DFT results

Y4AsTe2Se (P2/m, no. 10) by r2SCAN+rVV10 -> intraband plasma frequency 3.48 eV, Fermi-surface rms average of v_F 5.89 ×10⁵ m/s, resistivity–mean free path product (ρλ) 25.1 ×10⁻¹⁶ Ω m², ω_p,min 2.68 eV, maximum plasma frequency 3.92 eV, ρ × λ (best axis) 20.2 ×10⁻¹⁶ Ω m²